First-principles data

- orthorhombic Be6BPO4N4 (Pmn21): r2SCAN+rVV10 (remark: no self-trapped carrier was found) hole self-trapping energy 0.00 eV
- hexagonal Pt3In2 (P63/mmc): DFT-r2SCAN energy of formation -0.58 eV/atom
- orthorhombic InBr (Cmcm): HSE06+D3 net moment 0.00 μB/atom
- orthorhombic CaGd2MgAlSi3O11N (F222): DFT-r2SCAN volume 11.0 Å³/atom
- NiPd3Hg4 (P4/mmm): DFT-r2SCAN volume 16.9 Å³/atom
- La2GaIrO6 (P21/c): the study of doping limits (r2SCAN, against HSE06's band edges) p-type doping limit above the valence-band top -1.44 eV, n-type doping limit below the conduction-band bottom 2.06 eV
- hexagonal Al2W3N6 (P63/mcm): DD-r2SCANH with spin-orbit coupling excess of the least direct gap over the band gap by DD-r2SCANH 0.63 eV
- cubic K2Pb2O3 (I213): DFT-HSE06 net moment 0.00 μB/atom
- rhombohedral NaMg2Ti2Nb6N11 (R-3m): DFT-r2SCAN net moment 0.00 μB/atom
- orthorhombic AcW4Mo2N9 (Amm2): DFT-r2SCAN net moment 0.00 μB/atom
- orthorhombic InGaAs2 (130) surface (Pmn21): r2SCAN+rVV10 surface energy 0.65 J/m2
- Ni3Ru2Al6 (I4/mmm): DFT-r2SCAN net moment 0.00 μB/atom
- triclinic Cu2Mo4O13 (P-1): DFT-r2SCAN volume 14.7 Å³/atom
- monoclinic CaLaScHfO6 (010) surface (P21): DFT-r2SCAN surface energy 1.40 J/m2
- monoclinic Ag3SbSe2S2 (C2): r2SCAN+rVV10 volume 24.3 Å³/atom
- cubic PdBi2 (Fm-3m): DFT-r2SCAN bulk modulus 82 GPa